First-principles data

Formula & System & Theory & Remark & E(+1/0) − E_V, with E_V of amorphous InGaZnO4 [eV] \\
\hline
Ga replacing Si near the interface of an amorphous SiO2 layer on amorphous InGaZnO4 & 4-coordinated site (all O) in amorphous SiO2, 5.7 Å away from interface 2 & HISS & one site in one model; a metastable level in HSE06; involves a charge at which the stack's own anions bond to each other; the same calculation in HSE06 missed its lab check & 2.01 \\